Calculated properties

Formula, Space group, Case, Method, Remark, Result
antipolar Pbca-HfO2 with 6.25% of the host cations replaced by aluminum and 6.25% by niobium, -, "on a (001) polar-phase template at 0% epitaxial strain, in its own energetically favored orientation, one Hf28Al2Nb2O64 quasirandom configuration", DFT (LDA), not checked against measurements, shortest edge length of the pseudo-cubic unit cell 4.941 Å; intermediate-length cell edge in the pseudocubic setting 4.958 Å; longest pseudocubic axis 5.179 Å
cleavage of the Al–N bond by HF in water for the Al(OH)2(H2O)-NH2 cluster model of AlN, -, "extra explicit waters: 3, etchant: 1 M, path: new group binds to the metal first", DLPNO-CCSD(T)/CBS//B3LYP-D4 plus ωB97M-V/SMD solvation, "this method missed its lab check; the metal has fewer neighbors than in many solids, so may react far more easily than its film; the metal may hold too few waters; ωB97M-V's barriers on metals are below measured ones", ΔG‡ at 25 °C (maximum rise in G from the reactants or any prior minimum) 34.9 kJ/mol; log10(k_Eyring/s⁻¹) per bond at 25 °C with 1 mol/L etchant 6.7
wurtzite GaN, P63mc, "Pt on Ga's site, charge +1, spin 1, about Cs symmetry", DD-PBE0 on HSE06 geometries, the ground state is unsure, integrated spin density summed over all Ga sites 0.08 electrons; integrated spin density summed over all N sites 1.03 electrons; integrated spin density summed over all Pt sites 0.90 electrons
bare alpha-quartz SiO2 (0001) with bridging-oxygen (siloxane) termination, -, "reaction NH3 → NH2* + H* (dissociative adsorption), simulation cell of area 1.44 nm²", HSE06-D3(BJ)//r²SCAN+rVV10, r2SCAN+rVV10 missed its lab check on barriers; another bond may react more easily; may be largely strain; the saddle may be that of another motion, activation energy Ea measured from the adsorbed state 2.28 eV; energy of the activated complex with the isolated reactants taken as zero 2.10 eV; reverse barrier height 0.38 eV; largest energy rise from any state to any later state along the reaction coordinate 2.28 eV